Calculated properties

formula  symmetry  theory  result
GaBiO4  Cmmm  GGA-PBEsol  ΔE_f -1.3 eV/atom
PbSnSSe  P2/m  GGA-PBEsol  V/N 26 Å^3/atom
ordered ZnS0.6Te0.4  C2  Stillinger-Weber (force field)  VRH shear modulus G 34.70 GPa; VRH Young's modulus 92.04 GPa; frequency of the highest optical mode at Γ in the computed cell 438.9 1/cm; Poisson's ratio (Voigt–Reuss–Hill average) 0.326; polycrystalline longitudinal elastic wave velocity v_l 5.282 km/s; v_t (polycrystal) 2.682 km/s
Cr2Sn  I4/mmm  mBEEF  ΔE_f 0.4 eV/atom